* Ge(100) slab with F surface coverage of 3.1 atoms per square nanometre, built from the bare p(2×2) surface with buckled dimers, reaction HF(g) → F(surface) + 1/2 H2(g), 1.28 nm² cell: HSE06//r2SCAN+rVV10 (remark: r2SCAN+rVV10 missed its lab check on metals) mean reaction energy (from zero up to this coverage) -0.77 eV
* hydroxylated monoclinic HfO2(-111), with 2.3 terminal OH and 2.3 bridging OH per nm², after replacing 1.5 OH per nm² by F, reaction OH(surface) + HF(g) → F(surface) + H2O(g), 1.31 nm² cell: RPBE//r2SCAN+rVV10 (remark: not checked against measurements) mean reaction energy (from zero up to this coverage) -0.60 eV, mean reaction energy (from 0.8 per nm² up to this coverage) -0.55 eV
* initially clean monoclinic ZrO₂(1̄11) with 6.8 O per nm² each replaced by 2 F, reaction O(surface) + F2(g) → 2 F(surface) + 1/2 O2(g), 1.33 nm² cell: r2SCAN+rVV10 (remark: not checked against measurements) mean reaction energy (from zero up to this coverage) -5.07 eV
* dimerized Si₀.₅Ge₀.₅(100) (2×1) with one Cl at each end of every dimer, after O adsorption at an areal density of 0.8 atoms per nm², reaction O(g) → O(surface), 1.23 nm² cell: r2SCAN+rVV10 (remark: this method missed its lab check on metals; a rebuilt layer, which a real surface needn't reach; one random arrangement of the alloy) mean reaction energy (from zero up to this coverage) -6.54 eV